First-principles data

- hfac adsorbed on Al/Cu-terminated η2-CuAl(001) (axes b < c < a), hfac: hexafluoroacetylacetonate: rev-vdW-DF2 (remark: some starts fell apart, so it may be short-lived) net charge of the adsorbed species by Bader analysis -2.42 e, ΔΦ (after minus before adsorption) at one adsorbate per 1.48 nm² 0.93 eV, highest harmonic vibrational frequency of the adsorbate 3101 cm^-1
- TiSi2 (titanium disilicide) in Cmcm, vacancy-assisted tungsten migration, Ti-site substitution plus Ti vacancy, a < c < b cell convention: optB86b-vdW on r²SCAN geometries (remark: not checked against measurements) binding energy of the solute–vacancy pair (positive values mean binding) 0.26 eV